Computed values

Task: estimate the BEEF-vdW result for alpha-PbO2-type SnO2 (Pbcn) (remark: doubtful: it includes the strain energy of another functional's geometry).
Answer: energy of formation -1.64 eV/atom
Measurements on SnO2 (tetragonal, P42/mnm) find a formation enthalpy of -577.63 kJ/mol, or -1.9956 eV/atom (298 K).

Task: estimate the DD-r2SCANH result for Ca1 Hf2 O6 Sr1 (No. 44).
Answer: theoretical widest gap near the Fermi level 6.817 eV and theoretical gap between filled and empty levels 6.817 eV

Q: What does DFT-PBEsol give for the (101) facet of In5 Sc4 Ti1 (No. 123) (t_film = 9.3 Å) (remark: doubtful: two programs disagree under PBEsol)?
A: The net moment is 0.00 μB/atom.

Task: estimate the WC result for the Co_Sn defect in Sn1 Ta3 (No. 223) (25% Co-doped).
Answer: density of states within about 0.4 eV of the Fermi level 1.169 states/eV per atom

Task: estimate the HISS result for the (110) facet of Hf4 Sc1 Zn5 (No. 123) (t_film = 9.2 Å).
Answer: theoretical band gap 0.00 eV

Task: estimate the HISS result for Ge1 Si1 Sn2 (No. 187).
Answer: density of states within about 0.4 eV of the Fermi level 0.011 states/eV per atom

Task: estimate the revTPSS result for a sheet of In1 S1 Sb1 Se2 (No. 156) (layer number N = 1).
Answer: hole mass (harmonic mean over directions) 0.385 m_e

Task: estimate the WC result for the neutral Zr_Rh defect (site 3 of 3) in La2 Rh4 Sb3 Zr1 (No. 115) (30-atom cell, μi = μi(pure element)) (remark: doubtful: it includes the strain energy of another functional's geometry).
Answer: defect formation energy 2.92 eV

Task: estimate the DFT-PBEsol result for a (10-10) film of Al3 Ni1 Sc3 Si2 (slab thickness of about 11 Å, indexed in the ordered cell, Sc atoms nearest the surface replaced with Y).
Answer: density of states within about 0.2 eV of the Fermi level 0.320 states/eV per atom

Task: estimate the DFT-HSE06 result for the (112̄0) facet of Hf2 N2 Se1 (No. 194) (t_film = 3.6 Å).
Answer: theoretical band gap 2.18 eV

Q: What does DFT-PBEsol give for Bi1 Ga1 Ni2 Ti2 (No. 122)?
A: The energy of formation is -0.45 eV/atom.

Task: estimate the DFT-HSE06 result for Al3 Cu1 Ge2 In3 (No. 189).
Answer: energy of formation 0.07 eV/atom